DFT results

MS-PBEl predicts that HfSeTe (C2/m) (-1.5% biaxial strain in the (100) plane) has a calculated band gap of 0.00 eV.

PET-OMat-S (machine-learned potential) gives In5AlP3As3 (P3m1) a bulk modulus B of 56 GPa.

r2SCAN gives In<sub>2</sub>ScZn (P4/mmm) a lattice parameter along the a axis of 4.350 angstrom, a length of lattice vector c of 4.280 angstrom, a theoretical density of 6.970 g/cm³ and a mean nearest-neighbour distance of 3.051 angstrom.

HSE06 gives Nb3C (Cmcm) a volume per atom of 14.3 Å³/atom.